First-principles data

Formula; Case; Functional; Remark; σ_surf along the 5.14 Å cell vector (tension-positive convention) [N/m]; Surface stress component perpendicular to the 5.14 Å axis (positive in tension) [N/m]; Magnitude of the surface shear stress along the 5.14 Å cell edge [N/m]
freestanding (100)-oriented antipolar Pbca Hf0.5Zr0.5O2 thin film with a thickness of 6 cation layers; bare slab biaxially strained by +1.5%, Hf and Zr on alternating cation planes, indices based on a 10.0 × 5.2 × 5.1 Å unit cell; r2SCAN+rVV10; "not checked against measurements; it may have no barrier to the lower form; only metastable"; -2.80; 0.05; 0.00